Simulation summary

DFT-LDA run on galena (PbS) finished: maximum zone-centre vibrational frequency of the computational cell = 121.7 cm⁻¹